DFT results

| Crystal | Space group | Case | Method | Mean atomic volume [Å3/atom] |
|---|---|---|---|---|
| orthorhombic Ru-Ni-Pd compound RuNiPd4 | Amm2 | - | PET-OMat-S (machine-learned potential) | 14 |
| trigonal ordered Ga0.625Al0.375Te0.125Se0.875 | P3m1 | -0.75% (0001) biaxial strain | r2SCAN+D3(BJ) | 25 |
| tetragonal Y2CoPdC (yttrium cobalt palladium carbide) | P4/mmm | - | DFT (PBEsol) | 17 |
| cubic Sr2AuSb (strontium gold antimonide) | Fm-3m | - | PET-OMat-S (machine-learned potential) | 31 |
| tetragonal Zr3NbCN3 | P4/mmm | - | MACE-MPA-0 (machine-learned potential) | 12 |
| tetragonal V-Ir compound V3Ir2 | P4/mmm | - | BLYP | 14 |
| monoclinic SbNS2F6 | C2/m | - | DFT (LDA) | 14 |
| GaAlP2 | P63mc | - | rev-vdW-DF2 | 20 |
| C3H9ClSn | P21/m | at 2 GPa | PET-MAD-S 1.6+D3(BJ) (machine-learned potential) | 10 |
| rhombohedral Li-Zn-Ga compound LiZn5Ga4 | R-3m | - | DFT (r2SCAN) | 16 |
| hexagonal Sc6Sn2As (scandium tin arsenide) | P-62m | - | DFT (PBEsol) | 22 |
| Ba4Al6O12S | I-43m | - | hybrid DFT (HSE06) | 19 |